| Crystal | Symmetry | Functional | Remark | Energy relative to the composition-weighted average of Ba$_{3}$ScTi$_{2}$O$_{9}$ and Ca$_{3}$ScTi$_{2}$O$_{9}$ in their P$\bar{3}$m1 forms [meV per atom] |
|---|---|---|---|---|
| trigonal BaCa$_{2}$ScTi$_{2}$O$_{9}$ | P$\bar{3}$m1 | PBEsol | doubtful: the cell and its end members may not have kept one structure | 8.964 |